[r2SCAN+rVV10] S3Se3Sn2Ta (P3m1): D(E) averaged from about 0.2 eV below to about 0.2 eV above EF = 0.258 states/eV per atom
[r²SCAN] Be2GeSiAs4 (I-4): electron effective mass = 0.31 m_e
[HSE] C2SiTi3V (Cmcm), fixed HfTi3SiC2 cell: calculated bandgap = 0.0 eV
[r²SCAN] Ba4I5P (Immm): volume per atom = 47 Å3/atom
[HSE] AlGeW (I4mm) (remark: without LO-TO splitting): ω_max(Γ) = 350 cm⁻¹
[HSE06+D3(BJ)] HfMoS6Zr (P-31m): calculated bandgap = 0.0 eV
[HSE] AlCa2NbO6 (C2/m): calculated minimum direct energy gap = 4.986 eV
[r²SCAN] SeSnTe2Zn2 (P3m1): density = 5.225 g cm⁻³, mean nearest-neighbour (NN) spacing = 2.645 angstrom, cell length a = 4.199 angstrom, c-axis length = 12.15 angstrom, ⟨dNN⟩ (Sn site, 4-fold coordination) = 3.083 angstrom
[LDA] Mg2PbSe2SnTe2 (P3m1), -3% (0001) biaxial strain, out-of-plane dimension fixed: mh* (harmonic average over directions) = 0.489 m_e
[GGA-PBEsol] Cr2TaNbC4 (Imma), Imma order with 46% unlike pairs: magnetic moment = 0.3 μB/atom
[HSE06+D3(BJ)] C2H5N3O3 (Cc), at p = 1 GPa: calculated bandgap = 4.6 eV
[GGA-PBEsol] CsAgPdSe2 (Imm2): lowest ω_opt(Γ) (< 0 if imaginary) = 33.73 cm⁻¹
[r²SCAN] InO4W (Cmmm), [010] axis strained by +2%, remaining dimensions unchanged: mean nearest-neighbour (NN) spacing = 1.990 angstrom, smallest first-neighbour distance of tungsten = 1.903 angstrom, maximum distance from W to its first-shell neighbors = 2.046 angstrom
[SevenNet-0 (machine-learned potential)] Ca2Pt4Si3Ta (P-4m2): G_VRH = 28.29 GPa, E_Hill = 79.86 GPa, elastic constant C11 = 177.0 GPa, elastic constant C12 = 122.7 GPa, elastic constant C13 = 138.8 GPa, elastic constant C33 = 212.0 GPa
[GGA-PBEsol] FePtSe4 (P21/c), fixed FeNiSe4 cell: mean nearest-neighbour (NN) spacing = 2.308 angstrom, ⟨dNN⟩ (Pt site, 6-fold coordination) = 2.477 angstrom
[r²SCAN] Nb, biaxially strained by -1.6% in the (110) plane (remark: doubtful: two programs disagree under PBEsol): refractive index at a wavelength of 589 nm = 2.942; vs lab value: unstrained Nb (Im-3m): refractive index = 3 (at 632.8 nm, ellipsometry)